Calculations on GaSb (F-43m) at 6.25% S occupancy of the Sb site (1.1×10²¹ S atoms per cm³) (periodic dopant array, charge state q = 0, cell fixed to the undoped r2SCAN+rVV10 lattice, no SOC) with LAK on r2SCAN geometries (remark: the same calculation in HSE06 missed its lab check; the band is ill-defined at some k-points; the Fermi level is uncertain; the sampled k-points may miss some valleys) yield a Fermi level above the valence band edge of 1.197 eV and a rise of the absorption edge of 0.491 eV.
Calculations on cubic ZnS (F-43m) with I on 1.56% of the S sites (4.0×10²⁰ cm⁻³) (periodic array of neutral dopants, at the undoped r2SCAN lattice, no spin-orbit coupling) with LAK on r2SCAN geometries (remark: the same calculation in HSE06 missed its lab check) yield a Fermi level above the valence band edge of 3.859 eV, a rise of the absorption edge of 0.731 eV, an optical effective mass of the electrons of 0.379 m_e and a unscreened plasma energy of 1.21 eV.